Simulation summary

compound, space group, case, functional, remark, "dislocation binding energy with the Fermi level at the middle of the band gap, positive if attractive, defect charge +2 in the bulk and +1 at the dislocation core [eV]", "defect–dislocation interaction energy at defect charge q = +2, with attraction counted as positive [eV]", "defect–dislocation interaction energy at defect charge q = 0, with attraction counted as positive [eV]"
hexagonal carborundum, P6_3mc, "interstitial Si at the core of the basal 90° Shockley partial dislocation with C core atoms, 4H polytype, Burgers vector 1/3⟨1-100⟩, line along ⟨11-20⟩, glide plane (0001), core structure: glide set, with the double-period reconstruction, one defect per 12.3 Å of line", HSE06 on r2SCAN geometries, the same calculation in r2SCAN missed its lab check in Si, 5.33, 4.75, 6.41